First-principles data

compound & case & theory & remark & energy relative to the wurtzite phase [meV per formula unit] \\
\hline
rock salt Al0.83Sc0.17N with La on 2.08% of the cation sites & stress-free, one quasi-random Al39Sc8LaN48 cell & r²SCAN & the same calculation in r2SCAN+rVV10 missed its lab check & 316.1 \\